trigonal MgZn₂O₃(112̄0) slab in P3m1, 9.6 Å thin film | LDA | electron affinity 4.25 eV
Ni, (111) slab, ~10 Å thick | PBEsol | total magnetic moment per atom 0.65 μB per atom
monoclinic SnPtSe₄ in P2₁/m, freestanding sheet, 2 layers thick | rev-vdW-DF2 | average nearest-neighbor distance 2.589 Å | vertical distance between the top and bottom atoms 9.173 Å | average interlayer spacing 5.789 Å
tetragonal Ba₂CaPbO in P4/mmm | LDA | formation energy from the elements -1.56 eV atom⁻¹
orthorhombic Mg₄ZnO₅(010) slab in Immm, 6.3 Å thin film | PBEsol | ionisation energy 4.94 eV
CdHg2Te3 in Imm2, (010) surface, 13.8 Å film | PBEsol | computed direct gap Eg,dir 0.563 eV
α-Sn(110) slab, H-terminated 7.0 Å slab | r2SCAN+rVV10 | electron affinity 3.89 eV
Cu2Ag2SO in Cmm2 | PBE | average bond length from Cu to its 2 closest atoms 1.980 Å